Calculated properties

When CsZr2NbN4 (P63/mmc) is calculated with a learned potential, on a structure that the potential relaxed and DFT didn't, the mean atomic volume of the structure optimised with a machine-learned potential and not with DFT is 13.87 Å^3/atom, the E_f (MLIP energy and geometry, not DFT-relaxed) is -1.281 eV per atom and the machine-learned force field energy above the hull of competing phases (MLFF-optimised geometry, not optimised by DFT) is 81 meV atom⁻¹. When LaTi3GeSb3 (Fmmm) is calculated with a learned potential, on a structure that the potential relaxed and DFT didn't, the mean atomic volume of the structure optimised with a machine-learned potential and not with DFT is 21.67 Å^3/atom, the E_f (MLIP energy and geometry, not DFT-relaxed) is -0.761 eV per atom and the machine-learned force field energy above the hull of competing phases (MLFF-optimised geometry, not optimised by DFT) is 53 meV atom⁻¹. We ran a learned potential, on a structure that the potential relaxed and DFT didn't on NiRhSi2 (#14) and found that its mean atomic volume of the structure optimised with a machine-learned potential and not with DFT is 12.78 Å^3/atom, its E_f (MLIP energy and geometry, not DFT-relaxed) is -0.641 eV per atom and its machine-learned force field energy above the hull of competing phases (MLFF-optimised geometry, not optimised by DFT) is 13 meV atom⁻¹. We ran a learned potential, on a structure that the potential relaxed and DFT didn't on Tb5Ni2Tl (I4/mcm) and found that its mean atomic volume of the structure optimised with a machine-learned potential and not with DFT is 24.19 Å^3/atom, its E_f (MLIP energy and geometry, not DFT-relaxed) is -0.394 eV per atom and its machine-learned force field energy above the hull of competing phases (MLFF-optimised geometry, not optimised by DFT) is -10 meV atom⁻¹.